Simulation summary

When FeMoPAs in P3m1 is calculated with PBEsol, the volume is 13.7 Å³/atom.